Calculated properties

Compound & System & Theory & Minimum adsorbate–surface Al–Ta distance [Å] & Shortest Al(adsorbate)–Al(surface) bond length [Å] & Minimum adsorbate–surface Cl–Al distance [Å] & Maximum Al-Cl bond length within the adsorbate [Å] \\
\hline
AlCl3 adsorbed on Al-terminated Al3Ta(110) precovered with 3.6 N(CH3)2 per nm² & 1.4 nm² cell & rev-vdW-DF2 & 2.73 & 2.85 & 2.44 & 2.39 \\